Computed values

1. CH4/fluorinated m-ZrO2(-111) (18.0 F nm⁻²), molecularly adsorbed at 0.75 per nm²: r2SCAN+rVV10 (remark: the surface is metastable, as it has a lower form) shortest nonbonded distance from adsorbate H to surface Zr 3.32 Å, largest change in C-H bond length on adsorption 0.003 Å